Computed values

[PBEsol+DMFT] CoFe in Pm-3m, (110) surface, 5.9 Å film: largest lasting moment of a d shell in the paramagnet = 2.594 μB, largest instantaneous moment of a d shell = 2.793 μB
[PBEsol+DMFT] monoclinic MnAuSe₄ in P2/m: largest lasting moment of a d shell in the paramagnet = 2.394 μB, largest instantaneous moment of a d shell = 2.799 μB
[PBEsol+DMFT] Ru3Al2Si in P2/m: largest lasting moment of a d shell in the paramagnet = 0.099 μB, largest instantaneous moment of a d shell = 1.402 μB, mass enhancement of the quasiparticles = 1.149
[PBEsol+DMFT] orthorhombic Ti₂TaMoCo₈ in Pmm2, zirconium-for-titanium substitution (next to 12 Co, 2 Ta and 2 Ti), 1 out of 4: largest lasting moment of a d shell in the paramagnet = 0.268 μB, largest instantaneous moment of a d shell = 1.798 μB
[PBEsol+DMFT] tetragonal Co₅CuGa₄ in P4/mmm, (110)-oriented surface, 8.0 Å thick film: largest lasting moment of a d shell in the paramagnet = 1.168 μB, largest instantaneous moment of a d shell = 1.677 μB, mass enhancement of the quasiparticles = 2.611
[PBEsol+DMFT] tetragonal CaPd₂O₄ in I4₁/a, neutral calcium vacancy, 28-atom supercell: largest lasting moment of a d shell in the paramagnet = 0.250 μB, largest instantaneous moment of a d shell = 1.239 μB
[PBEsol+DMFT] YAlO3 in Pnma, Co substituting for Al, 1 in 8: largest lasting moment of a d shell in the paramagnet = 3.685 μB, largest instantaneous moment of a d shell = 3.722 μB
[PBEsol+DMFT] orthorhombic AgMnSnSe₄ in Imma, nickel-for-silver substitution, 1 out of 4: largest lasting moment of a d shell in the paramagnet = 3.616 μB, largest instantaneous moment of a d shell = 3.791 μB
[PBEsol+DMFT] NiCu4 in I4/m, (110) surface, 11.9 Å film: largest lasting moment of a d shell in the paramagnet = 0.160 μB, largest instantaneous moment of a d shell = 0.960 μB, mass enhancement of the quasiparticles = 1.348
[PBEsol+DMFT] Co4Pt3Pd in P4/mmm: largest lasting moment of a d shell in the paramagnet = 1.697 μB, largest instantaneous moment of a d shell = 1.928 μB
[PBEsol+DMFT] MgMnAu14 in P4/mmm: largest lasting moment of a d shell in the paramagnet = 3.982 μB, largest instantaneous moment of a d shell = 4.055 μB
[PBEsol+DMFT] Zr5TiN in Cm: largest lasting moment of a d shell in the paramagnet = 0.187 μB, largest instantaneous moment of a d shell = 1.601 μB, mass enhancement of the quasiparticles = 1.058
[PBEsol+DMFT] orthorhombic MnAu₃ in Fmmm: largest lasting moment of a d shell in the paramagnet = 3.917 μB, largest instantaneous moment of a d shell = 3.993 μB
[PBEsol+DMFT] tetragonal Mn₅NiS₈ in I4̄m2, titanium-for-manganese substitution (6-fold site), 1 out of 10: largest lasting moment of a d shell in the paramagnet = 3.920 μB, largest instantaneous moment of a d shell = 4.040 μB
[PBEsol+DMFT] monoclinic SrRuPb₂O₆ in P2₁/c, (001)-oriented surface, 16.6 Å thick film: largest lasting moment of a d shell in the paramagnet = 1.420 μB, largest instantaneous moment of a d shell = 2.073 μB
[PBEsol+DMFT] trigonal NbFe₈Al₃ in P3m1: largest lasting moment of a d shell in the paramagnet = 1.194 μB, largest instantaneous moment of a d shell = 2.085 μB